Computed values

r2SCAN on HSE06 geometries gives a silicon atom occupying a hafnium lattice site adjacent to a strontium atom occupying a hafnium lattice site in m-hafnia (charge -1, spin 1/2, about C1 symmetry, nucleus: Hf with 7 O at 2.05 to 2.23 Å, 2.16 Å from the atom with the most spin) (remark: this charge is never the stable one; the isotropic part lacks core polarization) a ¹⁷⁷Hf isotropic hyperfine parameter a_iso of -10.0 MHz and a ¹⁷⁷Hf anisotropic hyperfine parameter b (A∥ = a + 2b) of -0.50 MHz.